We ran r2SCAN+rVV10 on Fr2TiAs2 in Ibam and found that its closest Ti–As contact distance is 2.48 Å and its closest Fr–As contact distance is 3.75 Å. We ran r2SCAN+rVV10 on Ba3Sr3As4P2 in P-62m and found that its closest P–P contact distance is 2.23 Å, its closest As–As contact distance is 2.61 Å, its closest Sr–P contact distance is 3.16 Å and its closest Ba–As contact distance is 3.24 Å.